LuNi4In (F-43m): theory against experiment

Lattice constant a: calculated: DFT (r2SCAN) 6.921 Å | lab: 6.997 Å (MgCu4Sn type)